First-principles data

Task: estimate the r2SCAN result for the (1-11) facet of Be₁₅VO₁₆ [P1].
Answer: surface energy σ 1.19 J/m2

Task: estimate the r2SCAN result for the (31-1) facet of Ti₂V₂C₃ [C2/m].
Answer: surface energy σ 2.13 J/m2